{"compound": "CaMn(BO3)2", "space_group": "R-3", "method": "hybrid DFT (HSE06)", "theoretical band gap [eV]": 3.8}
{"compound": "Au2Sn", "space_group": "I4/mmm", "method": "DFT (r2SCAN)", "ε″ (interband, 0.5 eV)": 35, "ε″ (interband, 0.75 eV)": 30, "ε″ (interband, 1 eV)": 32, "ε″ (interband, 1.25 eV)": 38, "ε″ (interband, 1.5 eV)": 30, "ε″ (interband, 2 eV)": 21}
{"compound": "groatite (CaH2Mn2NaO12P3)", "method": "r2SCAN+U shifted to the HSE06 gap", "n(0)": 1.64, "electronic part of the relative permittivity (εel)": 2.68, "RI at 589 nm": 1.65, "long-wavelength birefringence": 0.033, "birefringence at 589 nm": 0.034, "Abbe number": 69}
{"compound": "C11H12N2O9", "space_group": "P-1", "method": "r2SCAN+rVV10", "mean atomic volume [A^3/atom]": 9}
{"compound": "Y3AgSiS7", "space_group": "P63", "method": "DFT (r2SCAN)", "electron eff. mass (ab plane) [m_e]": 1.4, "effective electron mass in the c direction [m_e]": 0.70}
{"compound": "CoKOsP2", "space_group": "I-4m2", "method": "DFT (r2SCAN)", "ε′(633 nm)": 9.1, "ε2 at 633 nm": 14}
{"compound": "Cl6H2Mn", "space_group": "C2/c", "method": "r2SCAN+U+rVV10", "theoretical Eg (direct) [eV]": 0.87}
{"compound": "In2Se", "space_group": "P63/mmc", "method": "r2SCAN+rVV10", "average Bader volume per In atom [Å^3]": 25.6, "average Bader volume per Se atom [Å^3]": 31.1}
{"compound": "C8H8N4O2S", "space_group": "Cc", "method": "r2SCAN+rVV10", "hull distance [meV/atom]": 304, "E_coh [eV atom⁻¹]": 4.81, "volumetric mass density [g/cc]": 1.62}
{"compound": "MnSi2TiY2", "space_group": "P-4m2", "method": "DFT (r2SCAN)", "reflectance at a wavelength of 450 nm [%]": 45, "reflectance at a wavelength of 550 nm [%]": 45, "reflectance at a wavelength of 633 nm [%]": 45, "reflectance at a wavelength of 650 nm [%]": 46}
{"compound": "Ac2MoSbO8", "space_group": "P-1", "method": "r2SCAN+U shifted to the HSE06 gap", "n(0)": 2.08, "electronic part of the relative permittivity (εel)": 4.32, "RI at 589 nm": 2.17, "long-wavelength birefringence": 0.214, "birefringence at 589 nm": 0.269, "Abbe number": 14}
{"compound": "Ti2TaMo2", "space_group": "R-3m", "method": "DFT (r2SCAN)", "remark": "metallic, and in good metals electrons carry most of the heat", "electronic heat conductivity λe at room temperature by the Wiedemann–Franz–Lorenz law [W/(m K)]": 16, "B/G ratio": 2.82, "longitudinal acoustic velocity [km s⁻¹]": 5.35, "shear sound velocity [km s⁻¹]": 2.63, "vm [km s⁻¹]": 2.95, "characteristic Debye temperature Θ [K]": 346, "theoretical minimum κL [W/(m K)]": 0.91}